HfNF (#14) was studied in r²SCAN, where its density of states effective mass for electrons equals 1.7 m_0, its N_C (300 K) equals 5.7e+19 per cm³, its ΔE to next CB equals 0.07 eV, its hole eff. mass equals 0.86 m_0, its hole density-of-states effective mass equals 4.8 m_0 and its hole effective density of states (Nv) at 300 K equals 2.6e+20 per cm³.

KNa2FeH6 (#2) was studied in r²SCAN, where its density of states effective mass for electrons equals 7.0 m_0, its N_C (300 K) equals 4.7e+20 per cm³, its energy offset of the next same-spin conduction band equals 1.09 eV, its hole eff. mass equals 50 m_0, its hole density-of-states effective mass equals 24 m_0 and its hole effective density of states (Nv) at 300 K equals 3e+21 per cm³.

Tl6TeS2 (#157) was studied in r2SCAN+rVV10, where its density of states effective mass for electrons equals 1.6 m_0, its N_C (300 K) equals 5e+19 per cm³, its ΔE to next CB equals 0.48 eV, its hole eff. mass equals 0.50 m_0, its hole density-of-states effective mass equals 2.2 m_0 and its hole effective density of states (Nv) at 300 K equals 8.3e+19 per cm³.

CsFe2P5O16 (#7) was studied in r2SCAN+U, where its density of states effective mass for electrons equals 28 m_0, its N_C (300 K) equals 3.6e+21 per cm³, its energy offset of the next same-spin conduction band equals 0.01 eV, its hole eff. mass equals 33 m_0, its hole density-of-states effective mass equals 14 m_0 and its hole effective density of states (Nv) at 300 K equals 1.3e+21 per cm³.

Within r2SCAN+U, Bi2Fe2Al2O9 (#55) is found to have a density of states effective mass for electrons of 26 m_0, a N_C (300 K) of 3.3e+21 per cm³, an energy offset of the next same-spin conduction band of 0.00 eV, a hole eff. mass of 3.2 m_0, a hole density-of-states effective mass of 5.3 m_0 and a hole effective density of states (Nv) at 300 K of 3e+20 per cm³.

Rb2WCl4F2 (#12) was studied in r2SCAN+U+rVV10, where its density of states effective mass for electrons equals 15 m_0, its N_C (300 K) equals 1.4e+21 per cm³, its energy offset of the next same-spin conduction band equals 0.96 eV, its hole eff. mass equals 12 m_0, its hole density-of-states effective mass equals 10 m_0 and its hole effective density of states (Nv) at 300 K equals 8e+20 per cm³.

Within r²SCAN, LiGa(SO4)2 (#12) is found to have a density of states effective mass for electrons of 0.84 m_0, a N_C (300 K) of 1.9e+19 per cm³, a ΔE to next CB of 2.61 eV, a hole eff. mass of 2.2 m_0, a hole density-of-states effective mass of 2.3 m_0 and a hole effective density of states (Nv) at 300 K of 8.8e+19 per cm³.

Within r2SCAN+U, K3Ca2MoO6 (#12) is found to have a density of states effective mass for electrons of 9.4 m_0, a N_C (300 K) of 7.2e+20 per cm³, an energy offset of the next same-spin conduction band of 0.01 eV, a hole eff. mass of 46 m_0, a hole density-of-states effective mass of 21 m_0 and a hole effective density of states (Nv) at 300 K of 2.5e+21 per cm³.

Within r2SCAN+U, AcCrO4 (#141) is found to have a density of states effective mass for electrons of 12 m_0, a N_C (300 K) of 1e+21 per cm³, an energy offset of the next same-spin conduction band of 0.82 eV, a hole eff. mass of 5.1 m_0, a hole density-of-states effective mass of 4.4 m_0 and a hole effective density of states (Nv) at 300 K of 2.3e+20 per cm³.

Within r2SCAN+rVV10, Na3Tl3PbCl8 (#166) is found to have a density of states effective mass for electrons of 0.59 m_0, a N_C (300 K) of 1.1e+19 per cm³, a ΔE to next CB of 0.68 eV, a hole eff. mass of 2.7 m_0, a hole density-of-states effective mass of 5.2 m_0 and a hole effective density of states (Nv) at 300 K of 3e+20 per cm³.

Ag2CuHgCl6 (P1) was studied in r2SCAN+rVV10, where its density of states effective mass for electrons equals 5.9 m_0, its N_C (300 K) equals 3.6e+20 per cm³, its energy offset of the next same-spin conduction band equals 1.65 eV, its hole eff. mass equals 5.9 m_0, its hole density-of-states effective mass equals 6.1 m_0 and its hole effective density of states (Nv) at 300 K equals 3.8e+20 per cm³.

Within r2SCAN+U, KCd2MoF8 (#10) is found to have a density of states effective mass for electrons of 0.39 m_0, a N_C (300 K) of 6.1e+18 per cm³, an energy offset of the next same-spin conduction band of 2.08 eV, a separation between E_c↑ and E_c↓ of 0.07 eV, a hole eff. mass of 27 m_0 and a hole density-of-states effective mass of 10 m_0.

K3LaSi2O7 (#194) was studied in r²SCAN, where its density of states effective mass for electrons equals 0.61 m_0, its N_C (300 K) equals 1.2e+19 per cm³, its ΔE to next CB equals 0.41 eV, its hole eff. mass equals 2.6 m_0, its hole density-of-states effective mass equals 4.1 m_0 and its hole effective density of states (Nv) at 300 K equals 2.1e+20 per cm³.

Within r2SCAN+rVV10, CuC10N2H6Br6 (#2) is found to have a density of states effective mass for electrons of 7.1 m_0, a N_C (300 K) of 4.7e+20 per cm³, an energy offset of the next same-spin conduction band of 1.49 eV, a separation between E_c↑ and E_c↓ of 1.52 eV, a hole eff. mass of 25 m_0 and a hole density-of-states effective mass of 9.7 m_0.

Within r2SCAN+U, Ca2CrNbO6 (#14) is found to have a density of states effective mass for electrons of 1.5 m_0, a N_C (300 K) of 4.5e+19 per cm³, an energy offset of the next same-spin conduction band of 0.02 eV, a hole eff. mass of 3.8 m_0, a hole density-of-states effective mass of 5.3 m_0 and a hole effective density of states (Nv) at 300 K of 3.1e+20 per cm³.

BaMgSnAs2 (#36) was studied in r2SCAN+rVV10, where its density of states effective mass for electrons equals 1.6 m_0, its N_C (300 K) equals 5.1e+19 per cm³, its ΔE to next CB equals 0.00 eV, its hole eff. mass equals 0.59 m_0, its hole density-of-states effective mass equals 0.90 m_0 and its hole effective density of states (Nv) at 300 K equals 2.1e+19 per cm³.

Within r²SCAN, CdP2O6 (C2/c) is found to have a density of states effective mass for electrons of 0.51 m_0, a N_C (300 K) of 9.1e+18 per cm³, a ΔE to next CB of 1.50 eV, a hole eff. mass of 3.3 m_0, a hole density-of-states effective mass of 3.5 m_0 and a hole effective density of states (Nv) at 300 K of 1.7e+20 per cm³.

Within r²SCAN, MgCd2P2 (P-3m1) is found to have a density of states effective mass for electrons of 0.81 m_0, a N_C (300 K) of 1.8e+19 per cm³, a ΔE to next CB of 1.36 eV, a hole eff. mass of 0.55 m_0, a hole density-of-states effective mass of 1.6 m_0 and a hole effective density of states (Nv) at 300 K of 5.1e+19 per cm³.

Nb3Sb3O13 (#8) was studied in r²SCAN, where its density of states effective mass for electrons equals 6.4 m_0, its N_C (300 K) equals 4.1e+20 per cm³, its ΔE to next CB equals 0.06 eV, its hole eff. mass equals 1.9 m_0, its hole density-of-states effective mass equals 2.6 m_0 and its hole effective density of states (Nv) at 300 K equals 1.1e+20 per cm³.

La3MnInS7 (#173) was studied in r²SCAN, where its density of states effective mass for electrons equals 8.1 m_0, its N_C (300 K) equals 5.8e+20 per cm³, its energy offset of the next same-spin conduction band equals 0.00 eV, its hole eff. mass equals 3.4 m_0, its hole density-of-states effective mass equals 5.3 m_0 and its hole effective density of states (Nv) at 300 K equals 3e+20 per cm³.

Within r2SCAN+rVV10, TlErCdCl6 (#163) is found to have a density of states effective mass for electrons of 0.77 m_0, a N_C (300 K) of 1.7e+19 per cm³, a ΔE to next CB of 0.14 eV, a hole eff. mass of 1.3 m_0, a hole density-of-states effective mass of 2.4 m_0 and a hole effective density of states (Nv) at 300 K of 9.3e+19 per cm³.

LiTlPbCl6 (#163) was studied in r2SCAN+rVV10, where its density of states effective mass for electrons equals 4.3 m_0, its N_C (300 K) equals 2.3e+20 per cm³, its ΔE to next CB equals 0.00 eV, its hole eff. mass equals 1.2 m_0, its hole density-of-states effective mass equals 2.0 m_0 and its hole effective density of states (Nv) at 300 K equals 7.3e+19 per cm³.

Within r2SCAN+rVV10, AuSbTe (#15) is found to have a density of states effective mass for electrons of 0.96 m_0, a N_C (300 K) of 2.4e+19 per cm³, a ΔE to next CB of 0.36 eV, a hole eff. mass of 0.24 m_0, a hole density-of-states effective mass of 0.74 m_0 and a hole effective density of states (Nv) at 300 K of 1.6e+19 per cm³.

Cs2LiTlCl6 (Fm-3m) was studied in r2SCAN+rVV10, where its density of states effective mass for electrons equals 0.48 m_0, its N_C (300 K) equals 8.3e+18 per cm³, its ΔE to next CB equals 4.66 eV, its hole eff. mass equals 2.4 m_0, its hole density-of-states effective mass equals 8.4 m_0 and its hole effective density of states (Nv) at 300 K equals 6.1e+20 per cm³.

RbMg2Cd2As3 (#166) was studied in r2SCAN+rVV10, where its density of states effective mass for electrons equals 0.084 m_0, its N_C (300 K) equals 6.1e+17 per cm³, its ΔE to next CB equals 0.22 eV, its hole eff. mass equals 0.40 m_0, its hole density-of-states effective mass equals 0.92 m_0 and its hole effective density of states (Nv) at 300 K equals 2.2e+19 per cm³.

In2HfF6 (P-3m1) was studied in r2SCAN+rVV10, where its density of states effective mass for electrons equals 0.92 m_0, its N_C (300 K) equals 2.2e+19 per cm³, its ΔE to next CB equals 1.27 eV, its hole eff. mass equals 4.7 m_0, its hole density-of-states effective mass equals 6.0 m_0 and its hole effective density of states (Nv) at 300 K equals 3.7e+20 per cm³.

K2SrThS4 (#10) was studied in r2SCAN+rVV10, where its density of states effective mass for electrons equals 0.98 m_0, its N_C (300 K) equals 2.4e+19 per cm³, its ΔE to next CB equals 0.91 eV, its hole eff. mass equals 1.5 m_0, its hole density-of-states effective mass equals 2.2 m_0 and its hole effective density of states (Nv) at 300 K equals 8.1e+19 per cm³.

RaNiO2 (#63) was studied in r2SCAN+U, where its density of states effective mass for electrons equals 5.9 m_0, its N_C (300 K) equals 3.6e+20 per cm³, its ΔE to next CB equals 0.00 eV, its hole eff. mass equals 1.8 m_0, its hole density-of-states effective mass equals 3.0 m_0 and its hole effective density of states (Nv) at 300 K equals 1.3e+20 per cm³.

iodide sodalite (Na4Al3Si3O12I) was studied in r²SCAN, where its density of states effective mass for electrons equals 0.46 m_0, its N_C (300 K) equals 7.8e+18 per cm³, its ΔE to next CB equals 1.64 eV, its hole density-of-states effective mass equals 43 m_0, its hole effective density of states (Nv) at 300 K equals 7e+21 per cm³ and its E(VB) − E(VB−1) equals 0.00 eV.

LiPdCrO4 (Imma) was studied in r2SCAN+U, where its density of states effective mass for electrons equals 2.5 m_0, its N_C (300 K) equals 1e+20 per cm³, its energy offset of the next same-spin conduction band equals 0.00 eV, its hole eff. mass equals 4.0 m_0, its hole density-of-states effective mass equals 8.7 m_0 and its hole effective density of states (Nv) at 300 K equals 6.5e+20 per cm³.

Y2Sc4S9 (#165) was studied in r²SCAN, where its density of states effective mass for electrons equals 4.6 m_0, its N_C (300 K) equals 2.4e+20 per cm³, its ΔE to next CB equals 0.00 eV, its hole eff. mass equals 0.88 m_0, its hole density-of-states effective mass equals 0.86 m_0 and its hole effective density of states (Nv) at 300 K equals 2e+19 per cm³.

CdNiRhF6 (#163) was studied in r2SCAN+U, where its density of states effective mass for electrons equals 3.5 m_0, its N_C (300 K) equals 1.7e+20 per cm³, its energy offset of the next same-spin conduction band equals 0.07 eV, its separation between E_c↑ and E_c↓ equals 0.60 eV, its hole eff. mass equals 7.9 m_0 and its hole density-of-states effective mass equals 5.0 m_0.